Calculated properties

| formula | space group | system | theory | remark | result |
|---|---|---|---|---|---|
| alpha-quartz SiO<sub>2</sub> | - | +0.75% biaxial strain in the (11-20) plane | DFT (PBEsol) | doubtful | hole effective mass m<sub>h</sub>* harmonically averaged over directions 3.455 mₑ |
| trigonal TiCrC (titanium chromium carbide) | P3m1, #156 | - | SevenNet-0 (machine-learned potential) | - | formation energy -0.5 eV per atom |
| tetragonal NiSi<sub>2</sub> (nickel silicide) | I4/mmm, #139 | - | DFT (PBE) | - | density of states at the Fermi level 0.555 states/eV per atom; average band velocity magnitude at E<sub>F</sub> 6.328 10⁵ m/s; energy relative to the fluorite phase 365.1 meV atom⁻¹ |
| tetragonal BaAl<sub>2</sub>HfO<sub>6</sub> (barium aluminum hafnium oxide) | I-42m, #121 | - | DFT (PBEsol) | - | calculated direct band gap 3.395 eV |